Simulation summary

At the rev-vdW-DF2 level, the band of the skeletal bend at C bonded to three C and Ru (the 2nd highest in wavenumber of 3 such; 2 modes per cell) at the reacting site after the step Ru(dmbd)(CO)3 → Ru(dmbd)(CO)2* + CO* (dmbd = 2,3-dimethylbutadiene) on clean Mo(110) surface (supercell cross-section 1.1 nm²) (remark: such values missed their lab check in r2SCAN+rVV10; the product may have lower forms) shows an intensity-weighted mean harmonic frequency of 482 cm⁻¹.

At the RPBE level, a Ga dangling bond (backed by three N) near the interface of SiO2 on the polar faces of GaN (0.7 Å into the GaN from interface 1, the Ga face, (0001), of GaN against SiO2, total charge 0, reaction: among the atoms of Ga-F + H2O, a step that breaks Ga-F, Ga-O and Ga-O and forms Ga-O, Ga-O and Ga-F) (remark: one path at one site in one model; not checked against measurements) shows an E(initial) w.r.t. isolated passivated site (q = 0) + gas-phase H2O of 0.71 eV and an energy of the final configuration relative to an isolated uncharged passivated centre and one H2O molecule in vacuum of -0.82 eV.